Crystal  Space group  Method  Wavelength (dip in reflectance) [nm]  Reflectance (dip in reflectance) [%]
La3PtAu2  Immm  r²SCAN  410  22
Y2MgHfN  P4/mmm  r²SCAN  520  44
Ca2Ag2Sn  P4/mbm  r²SCAN  480  52
V6MoAl  Amm2  r²SCAN  520  52
ZrTiMoCu  F-43m  r²SCAN  520  52
BaLaPd2Zn2  P-3m1  r²SCAN  420  37
YPd3As2  P-3m1  r²SCAN  530  36
Sc6PdTe2  P-62m  r²SCAN  500  37
Ca4AlSi3  Pmm2  r²SCAN  390  40
Rb2ScSe3  Cmcm  r²SCAN+rVV10  450  13
MgCuIn  P-62m  r²SCAN  720  65
Sc4GePTe2  P2/m  r²SCAN  480  36
Eu2IrGa3  P6_3/mmc  r²SCAN  410  43
LaFeNi2  P6_3/mmc  r²SCAN  690  51
Ce2Zn5Pb  Cmcm  r²SCAN  480  48
ScHf3Fe4  R-3m  r²SCAN  520  46